compound; space group; system; functional; remark; result
AlMe3 adsorbed on fluorinated bixbyite In2O3(111), with 3.4 bridging F per nm²; -; coverage 0.56 per nm², intact; ωB97M-V//r2SCAN+rVV10; "not checked against measurements; counts from the monomer, though the vapour can be largely dimers; at best metastable, as a reacted form is lower in r2SCAN+rVV10"; adsorption energy (negative if bound) -2.06 eV
zinc-blende SiGe; F-43m; interstitial F next to interstitial O, an ordered alloy, charge -1, Cs symmetry, local vibrational mode: the 3rd highest of 7 found about its light atoms, mainly a stretch of Si-F; DFT (r2SCAN); the defect has a further local mode, which wasn't calculated; "harmonic ¹⁶O → ¹⁸O isotope shift for the defect O atom -0.9 1/cm; change in harmonic wavenumber when one silicon-28 atom 1.63 Å from the defect's oxygen is replaced by silicon-30 -4.5 1/cm"
F in place of one Si atom 5.4 Å below the Si-terminated C49-TiSi2(021) surface; -; axes a < c < b; rev-vdW-DF2; "this method missed its lab check on pure metals; the real surface would probably be partly covered by its own adatoms"; substitution energy of F for Si (F referenced to gas-phase HF minus ½ H2, Si to solid Si) 1.67 eV
a free-standing (100) film of 8 cation layers cut from tetragonal (P42/nmc) Hf0.5Zr0.5O2; -; indexed on a 3.6 × 3.6 × 5.2 Å cell, Hf and Zr in alternate planes, with 1 H2O taken up on each face per 37 Å² cell; one-shot HSE06 on r2SCAN+rVV10 orbitals and geometries; "not checked against measurements; it may have no barrier to the lower form; sensitive to the arrangement of H; only metastable; the k-mesh can miss a band edge"; "electron affinity (E_vac − bulk EC), higher-E_vac face 2.57 eV; electron affinity from the bulk CBM at the surface with the lower vacuum level 1.53 eV"